| Formula | Space group | Case | Functional | Result |
|---|---|---|---|---|
| 3R delafossite CuO$_{2}$Y | - | temperature: 300 | r2SCAN | lattice thermal conductivity along the c axis at 300 K (BTE, r2SCAN) 23.56 W/mK |
| Cu$_{2}$Se$_{3}$Si | Cc | - | r2SCANh | calculated energy band gap 1.4 eV |
| AlY | Cmcm | - | r2SCAN | signed spin polarisation of the current (majority +, minority −) 29 %; minimum directional plasma frequency 2.92 eV; ω$_{p}$ (maximum over directions) 4.73 eV; ρ$_{0λ}$ 16.3 10⁻¹⁶ Ω m²; ρλ figure of merit along the optimum axis 11.7 10⁻¹⁶ Ω m²; highest ρλ among the transport axes 28.5 10⁻¹⁶ Ω m² |
| PbMg2O4 | Pbam | - | r2SCAN | volume per atom 12 Å³ per atom |
| HfTa2Te2 | I4mm | - | r2SCAN, intrinsic part, bands filled at 300 K | σ$_{SH}$ (r2SCAN) 59 ħ/e S/cm; r²SCAN intrinsic SHC for a spin current polarized along its flow direction 161 ħ/e S/cm |
| H$_{2}$NSc$_{2}$ | P$\bar{3}$m1 | - | r2SCAN | calculated energy band gap 0.0 eV |
| B$_{2}$GeRe$_{2}$Sc$_{3}$ | Fmm2 | - | r2SCAN | formation energy -0.5 eV atom⁻¹ |
| AgAs$_{2}$S$_{6}$TlZn$_{2}$ | I$\bar{4}$2m | - | r2SCAN | total magnetic moment per atom 0.0 μB/atom |
| O$_{6}$Pt$_{2}$Sn | C2/m | - | HSE06 | calculated energy band gap 2.3 eV |
| beryllium diphosphide | C2/c | carriers: electrons | PBEsol, with HSE06's band energies | mobility of electrons along the most favourable axis, calculated with full matrix elements 570 cm2/V·s; electron weighted mobility μ$_{w}$ (mobility × DOS mass^(3/2)) 710 cm2/V·s; τ$_{m}$ (electrons) 120 fs; magnitude of the thermoelectric power α for electron doping of 10¹⁸ cm⁻³ within that model 460 uV/K; acoustic-phonon resistivity share ρ$_{ac}$/ρ for electrons (nearest 5%) 20 %; m*$_{DOS}$ (electrons, HSE06 bands) 1.31 m0 |
| NOsW$_{2}$ | P$\bar{6}$m2 | - | r2SCAN | total magnetic moment per atom 0.0 μB/atom |
| In2Al3As5 | Imm2 | gap: own, wavelength: 1550, thickness: 500 | r2SCAN with independent particles and r2SCANh's gap, where absorption reaches 1 per μm | threshold energy hν for an absorption coefficient of 1 per micron 2.07 eV |
| CsI$_{8}$In$_{4}$La | P1 | - | r2SCAN+rVV10 | maximum acousto-optic figure of merit M$_{2}$ for longitudinal waves 587.75 10⁻¹⁵ s³/kg; largest Brillouin scattering figure of merit n⁷p²/ρv 3519 10⁻⁹ m² s/kg; pressure dependence of the mean index of refraction d⟨n⟩/dP 123.01 10⁻³ per GPa |
| InO$_{6}$Sb$_{3}$ | I$\bar{4}$2m | - | r2SCAN+rVV10 | crystal density 6.33 g cm⁻³; E$_{compound}$ − E$_{competing}$ phases 50 meV atom⁻¹; energy of cohesion 4.33 eV atom⁻¹ |
| TaBeB | P63/mmc | - | phonons alone in r2SCAN, at 300 K | electronic mean free path ℓ at T = 300 K calculated with r²SCAN 41.7 nm |
| As$_{2}$Nb$_{3}$Te$_{2}$ | P$\bar{3}$m1 | - | isotropic Eliashberg theory in r2SCAN | T$_{c}$ (isotropic Migdal–Eliashberg) 4.7 K |
| chalcopyrite BCuTe$_{2}$ | - | - | r2SCAN+rVV10 | volume per atom 21 Å³ per atom |
| Hf$_{2}$Si$_{3}$(1 1 2) surface | Pmmn | - | r2SCAN+rVV10 | work function φ 4.4 eV |
| F$_{17}$H$_{8}$Li$_{8}$Mg$_{6}$Rb$_{5}$ | Cmmm | - | r2SCAN+rVV10 | bulk modulus B$_{0}$ 64 GPa |
| CoGe$_{6}$Na$_{9}$O$_{18}$ | R3c | - | a learned potential, harmonic, on a structure that the potential relaxed and DFT didn't | lowest Γ-point optical phonon frequency from a machine-learned potential (negative if imaginary) 73 1/cm; maximum phonon frequency at Γ from a machine-learned interatomic potential (no NAC) 913 1/cm; lowest cell-doubling zone-boundary phonon frequency (MLIP, imaginary modes shown as negative) 62 1/cm; imaginary soft-mode frequency from an ML potential (most negative value, 0 if none) 0 1/cm; highest phonon frequency from a machine-learned interatomic potential 917 1/cm; MLIP-predicted mean phonon wavenumber 365 1/cm |
| Sr6Cu2O9 | Pbam | temperature: 300 | Boltzmann equation in PET-MAD, on a structure that the potential relaxed and DFT didn't | proportion of lattice thermal conductivity due to interband phonon tunnelling at 300 K (Boltzmann transport, machine-learned interatomic potential) 14.95 %; Γ$_{4ph}$/Γ$_{total}$ of heat-carrying modes (300 K, BTE, ML potential) 8.4 %; phonon mean free path at 50% cumulative lattice thermal conductivity at 300 K (BTE, machine-learning potential) 36.5 nm; BTE-calculated a-axis lattice thermal conductivity κ$_{L}$ at T = 300 K using a machine learning potential (MLP) 3.31 W/mK; MLIP-BTE κ$_{l}$ ∥ b at 300 K 3.18 W/mK; lattice thermal conductivity along the c axis at 300 K (BTE, MLIP) 3.72 W/mK |
| Mg3NiO4 | Pm-3m | temperature: 300 | Boltzmann equation in PET-OMat, on a structure that the potential relaxed and DFT didn't | average phonon broadening relative to mode frequency at 300 K from the BTE with a machine-learning force field 1.21 %; proportion of lattice thermal conductivity due to interband phonon tunnelling at 300 K (Boltzmann transport, machine-learned interatomic potential) 2.28 %; Γ$_{4ph}$/Γ$_{total}$ of heat-carrying modes (300 K, BTE, ML potential) 8.0 %; phonon mean free path at 50% cumulative lattice thermal conductivity at 300 K (BTE, machine-learning potential) 88.0 nm |
| CoPRuSi | Pmn2$_{1}$ | - | a search for other structures (r2SCAN, from learned potentials' guesses) | ΔE from this crystal to the lowest-energy alternative found by structure search -19 meV atom⁻¹ |
| ScTa3O6 | P-62m | - | r2SCAN | calculated energy band gap 1.0 eV |
| MoRu$_{3}$Y$_{2}$(11$\bar{2}$3) surface | R$\bar{3}$m | - | r2SCAN | surface energy σ 2.0 J/m² |
| BN | F-43m | - | DD-r2SCANH | E$_{g}$^dir − E$_{g}$ (DD-r2SCANH) 4.90 eV |
| SSe$_{3}$ | P3$_{1}$21 | - | HSEsol | volume per atom 27 Å³ per atom |
| B$_{2}$P$_{2}$V$_{4}$W | Cmce | - | PBEsol | volume per atom 11 Å³ per atom |
| B$_{2}$SiTi$_{4}$W | I4/mcm | - | r2SCAN | formation energy -0.7 eV atom⁻¹ |
| In4Se5 | P-3m1 | - | r2SCAN | crystal density 6.08 g cm⁻³; E$_{compound}$ − E$_{competing}$ phases 61 meV atom⁻¹; energy of cohesion 3.10 eV atom⁻¹; DOS at the Fermi level 0.22 per eV per atom |
| V2Os7C | P-6m2 | - | r2SCAN | formation energy -0.1 eV atom⁻¹ |
| lanthanum dicarbide | Immm | - | r2SCAN, quasi-harmonic to first order | mean linear thermal expansion coefficient at 300 K from r2SCAN 8.2 10⁻⁶/K; average linear thermal expansion coefficient from 300 to 1000 K calculated with r2SCAN 9.0 10⁻⁶/K; mode-averaged Grüneisen parameter at 300 K calculated with the r²SCAN functional 1.26; r2SCAN thermal pressure coefficient at 300 K 2.34 MPa/K |